Calculated properties

r2SCAN+U run on UWO5 [P2221] finished: net magnetic moment μ = 0.1 Bohr magnetons per atom
r2SCAN+rVV10 run on RbAg2VBr8 [P-1] finished: net magnetic moment μ = 0.0 Bohr magnetons per atom